Compound & Case & Theory & Remark & Result \\
\hline
amorphous-phase InGaZnO₄ & O atom (bonded to 1 In and 3 Zn; 2.66 Å from the defect) at an O vacancy holding one H (charge +1; as H on metal; the missing O was bonded to 1 In and 3 Zn; nearest metals Zn at 1.9 Å, Zn at 2.0 Å, In at 2.0 Å, Zn at 2.8 Å and Zn at 3.3 Å) & r2SCAN & such values missed their lab check; a learned potential made the glass; includes a lasting rearrangement of the glass & ¹⁷O quadrupolar coupling constant C_Q 3.69 MHz; ηQ 0.46 \\
non-crystalline In–Ga–Zn oxide with [In]:[Ga]:[Zn] = 5:1:6 & O atom (bonded to 2 In, 1 Ga and 1 Zn; 2.48 Å from the defect) at interstitial H (charge +1; as a hydroxyl; nearest metals Zn at 2.2 Å, Zn at 2.5 Å, In at 2.6 Å, In at 2.7 Å and Ga at 2.9 Å) & HSE06 on r2SCAN geometries & such values missed their lab check; a learned potential made the glass & ¹⁷O quadrupolar coupling constant C_Q -3.10 MHz \\
amorphous In-Ga-Zn oxide (In:Ga:Zn = 2:1:1) & O atom (bonded to 2 In and 1 Ga; 3.05 Å from the defect) at interstitial H (charge -1; as H on metal; nearest metals In at 1.7 Å, Zn at 2.3 Å, Ga at 3.0 Å, In at 3.4 Å and In at 3.4 Å) & LAK on r2SCAN geometries & such values missed their lab check; a learned potential made the glass; usually not the lowest form at this charge & ¹⁷O quadrupolar coupling constant C_Q 4.18 MHz \\
amorphous gallium-zinc oxide (1:2 Ga:Zn) & O atom (bonded to 1 Ga and 3 Zn; 3.25 Å from the defect) at an O vacancy (charge 0; the missing O was bonded to 2 Ga and 1 Zn; nearest metals Ga at 1.6 Å, Ga at 1.6 Å, Zn at 2.9 Å, Zn at 3.4 Å and Zn at 3.4 Å) & LAK on r2SCAN geometries & such values missed their lab check; a learned potential made the glass; includes a lasting rearrangement of the glass & ¹⁷O quadrupolar coupling constant C_Q 2.83 MHz \\